Computed values

reaction Al(CH3CH(CH2)CH3)* → Al* + CH3CH(CH2)CH3* on Al-terminated D023-ZrAl3(110) by r²SCAN+rVV10//rev-vdW-DF2 (remark: this method puts whole depositions too far uphill) -> ΔE of reaction with adsorbates at infinite separation 0.07 eV